Calculated properties

Compound, Space group, System, Functional, Remark, Result
zinc-blende ZnS, -, "vacancy-H pair (V_S–Hᵢ), in its lowest form at each charge", HSE06, not checked against measurements, "change in formation energy at a hydrostatic volume change of -1.5% (charge +1, Fermi level at the valence band top) 15 meV; change in formation energy at a hydrostatic volume change of +1.5% (charge +1, Fermi level at the valence band top) -23 meV; change in formation energy at -2% biaxial strain in the (001) plane in the most favourable orientation (charge +1, Fermi level at the valence band top) -11 meV; change in formation energy at +2% biaxial strain in the (001) plane in the most favourable orientation (charge +1, Fermi level at the valence band top) 23 meV; change in formation energy at -1% strain under uniaxial stress along [110] in the most favourable orientation (charge +1, Fermi level at the valence band top) -4 meV; change in formation energy at +1% strain under uniaxial stress along [110] in the most favourable orientation (charge +1, Fermi level at the valence band top) 2 meV"
bare Mo(110), -, "N atom (in C5H15N2Si; bonded to 2 C and Si) of reacted SiMe2(NMe2)2 (split into C5H15N2Si (on Mo) and CH3 (on Mo)), coverage 0.89 per nm²", r2SCAN on r2SCAN+rVV10 geometries, other products may be lower; the hole is probably overscreened in this small cell, "Bader charge of N (with the core hole, counting its charge) -1.31 e; adsorbate's gain of Bader electrons with the core hole (which overstates the charge transfer) 0.60"
"Sr₃Ti₂O₇:Ca (Ruddlesden-Popper structure, 2 Ca in place of Sr per 2 f.u.)", -, "lowest arrangement found, stress-free, space group Cc, the ideal Ruddlesden-Popper cell's axes a ≤ b", LDA, the same calculation in PBEsol on the r2SCAN+rVV10 structure missed its lab check, optical permittivity along a 5.50; optical permittivity along b 5.50; optical permittivity along c 5.28
the gas-phase dissociation BCl2(SMe) → BCl(SMe) + Cl, -, -, ωB97M-V//ωB97X-D3(BJ), not checked against measurements, bond dissociation energy at 0 K 5.14 eV
c-silicon, -, "C-S pair (C_Si–S_Si), charge 0, atom: Si with 1 S at 2.31 Å and 3 Si at 2.33 to 2.37 Å, 2.3 Å from the defect", HSE06 ΔSCF on r2SCAN geometries, such values missed their lab check; one k-point can split like atoms by about 0.3 eV; the frozen core may make Si's shifts 10 to 20% too large, core-level Si 2p binding-energy shift (relative to the perfect crystal) 0.93 eV
bare (110) face of tungsten, -, "reaction MoCp2H2 → C10H11Mo* + H* (by C-H scission; MoCp2H2 = bis(cyclopentadienyl)dihydridomolybdenum) at a full inhibitor layer of acetic acid (bound by AcOH → C2H3O2* + ½ H2; 7.4 per nm²), less one molecule per cell,, 1.48 nm² cell, gas at 10 Pa", transition-state theory on r2SCAN+rVV10, "not checked against measurements; a higher saddle may lie on the way; a product has no bond to the surface, and might desorb; with estimated vibrations", log10 of the reverse rate constant in s⁻¹ (250 °C) -3.5
tantalum (Ta), No. 229, "(112) coherent twin boundary, after sliding sideways from the ideal structure, under 3% tensile strain along the plane's normal, counting the work against that constant stress", RPBE on r2SCAN geometries, not checked against measurements, fault energy 203 mJ/m²
wurtzite gallium nitride, -, "Ga vacancy, charge -1, spin 1, about Cs symmetry, nucleus: N with 3 Ga at 1.92 to 1.93 Å, with the most spin, mean of 2 alike", DD-PBE0 on HSE06 geometries, -, isotropic ¹⁴N hyperfine coupling a 17.0 MHz; axial ¹⁴N hyperfine coupling b (A∥ = a + 2b) 18.5 MHz; quadrupole coupling eQVzz/h of ¹⁴N 3.85 MHz; net spin on the atom (in its Voronoi cell) 0.806 electrons
substitutional F at the O site in amorphous Ga₂O₃, -, "at an O site originally bonded to Ga at 1.86 Å, Ga at 1.89 Å, Ga at 1.96 Å, Fermi level at the conduction band minimum, against ½F2 and ½O2", HISS, a learned potential made the glass; not checked against measurements; one site in one model; includes a lasting rearrangement of the glass, formation energy (charge -1) 0.32 eV
gaseous ZnMe(GeH3), -, name: (germyl)(methyl)zinc, ωB97X-D3(BJ), -, Hirshfeld charge on the Zn atom 0.42 e; Hirshfeld charge on the methyl ligand -0.24 e; Hirshfeld charge on the germyl ligand -0.18 e
hafnium oxide (HfO₂), No. 29, substitutional Li on the Hf site, HSE06, -, "distance from the Li atom to its nearest neighbour, O (charge +1) 1.92 Å; displacement of the Li atom from the lattice site (charge +1) 0.53 Å; distance from the Li atom to its nearest neighbour, O (charge 0) 1.84 Å; displacement of the Li atom from the lattice site (charge 0) 0.54 Å; distance from the Li atom to its nearest neighbour, O (charge -1) 1.92 Å; displacement of the Li atom from the lattice site (charge -1) 0.34 Å"
hafnium (Hf), No. 194, "deformation-type intrinsic stacking fault (I2) on (0001), under 2% compressive biaxial strain in the plane", RPBE on r2SCAN geometries, not checked against measurements, fault energy 277 mJ/m²
the aqueous cleavage of the Si-N bond of Si(NH2)2(OH)-NHSiH3 (a cluster model of silicon nitride) by water (helped by F⁻), -, "3 further explicit waters, etchant at 1 mol/L, associative path", ωB97M-V/SMD//B3LYP-D4, this method missed its lab check; ωB97M-V's Si-N barriers are far below those from measured etch rates, "Gibbs energy barrier at 25 °C (largest rise from the reactants or any minimum reached first) 75.6 kJ/mol; log10 of the Eyring rate per bond in s⁻¹ (25 °C, 1 mol/L of etchant) -0.5; log10 of the second-order Eyring rate constant per bond in L mol⁻¹ s⁻¹ (25 °C, dilute limit) -0.5"
non-crystalline Ta₂O₅, -, "one H2O molecule, at one cell's bottleneck, in a ring of 6 Ta and 6 O atoms, centred 0.98 Å from the nearest atom of the undisturbed glass, closest contact H to O 1.75 Å", r2SCAN+rVV10, "a learned potential made the glass; bonds of the glass change; for the intact gas, which may also react with the glass; a lower path may be missing; the top is approximate, as no saddle converged", length of the hop over the barrier 2.8 Å; largest net move of an atom of the glass in the hop over the barrier 1.0 Å; barrier of that single hop from its shallower side (at coarser settings) 0.31 eV; barrier of that single hop from its deeper side (at coarser settings) 0.97 eV
reaction Al(CH3CH(CH2)CH3)2(dmap)* → Al(CH3CH(CH2)CH3)(dmap)* + CH3CH(CH2)CH3* on Al/Ni-terminated NiAl(110), -, dmap: 1-dimethylamino-2-propoxide, optB88-vdW//rev-vdW-DF2, the same calculation in rev-vdW-DF2 missed its lab check, activation barrier from the adsorbed reactant 0.46 eV; energy of the transition state relative to the gas-phase reactant -1.56 eV
initially clean Cu(110) after adsorption of 1.4 Cl atoms per nm², -, "reaction Cl(g) → Cl(surface), 0.72 nm² cell", r2SCAN+rVV10, this method missed its lab check, mean reaction energy (from zero up to this coverage) -3.85 eV
gaseous Ir(dmae)2, -, name: bis(2-dimethylaminoethoxo)iridium, ωB97M-V//ωB97X-D3(BJ), spin-contaminated, Ir 5d share of the orbital emptied by vertical ionization 68 %; O 2p share of the orbital emptied by vertical ionization 27 %; root-mean-square radius of the orbital emptied by vertical ionization 1.5 Å
gas-phase dissociation AlMe(nBu)⁺ → AlMe⁺ + nBu, -, -, ωB97M-V//ωB97X-D3(BJ), not checked against measurements, dissociation energy at 0 K 3.82 eV
bare a-InGaZnO₄ surface, -, "Si atom (bonded to H and 3 N, and to O of the surface) of intact adsorbed SiH(NMe2)3, coverage 0.86 per nm²", HSE06 ΔSCF on r2SCAN+rVV10 geometries, "its lab check passed, but had no case like this; one small patch, and a learned potential made the glass; at best metastable, as a reacted form is lower; a bond of the surface opens", "core-level Si 2p3/2 binding energy (from the vacuum level of the adsorbate-free surface, calibrated to one measured line) 107.13 eV"
a free-standing (101) film of 5 cation layers cut from tetragonal (P42/nmc) Hf0.5Zr0.5O2, -, "indexed on a 3.6 × 3.6 × 5.2 Å cell, Hf and Zr in alternate planes, with 6 H2O taken up on each face per 45 Å² cell", one-shot HSE06 on r2SCAN+rVV10 orbitals and geometries, the same calculation in r2SCAN+rVV10 missed its lab check, "surface energy (mean of both faces, relative to the crystal and free H2O at 0 K) -0.59 J/m²; energy change from the bare film (per H2O taken up, negative if favorable) -0.831 eV"
gaseous PdOF⁻, -, "triplet, anion of: fluorooxopalladium", ωB97X-D3(BJ), -, Hirshfeld charge on the Pd atom 0.17 e; Hirshfeld charge on the O atom -0.58 e; Hirshfeld charge on the F atom -0.59 e; Hirshfeld spin population on the Pd atom 0.99; Hirshfeld spin population on the O atom 0.94; Hirshfeld spin population on the F atom 0.07
reaction Al(C2H5)2(Cp)* → Al(C2H5)2* + (Cp)* on Al/Ir-terminated IrAl(110), -, -, optB88-vdW//rev-vdW-DF2, the same calculation in rev-vdW-DF2 missed its lab check, activation barrier from the adsorbed reactant 0.61 eV; energy of the transition state relative to the gas-phase reactant -2.39 eV
an adlayer of NO on Al-terminated θ-CuAl2(001), -, 1.46 nm² cell, rev-vdW-DF2, not checked against measurements; at best metastable in rev-vdW-DF2, mean adsorption energy per adsorbate (negative if bound) (0.7 per nm²) -3.35 eV
Sr (single atom) / free-standing 1L h-BN with tetravacancy (1 B + 3 adjacent atoms missing), -, -, HSE06+rVV10 on r2SCAN+rVV10 geometries, not checked against measurements, barrier to pass through the sheet from where it lands 1.43 eV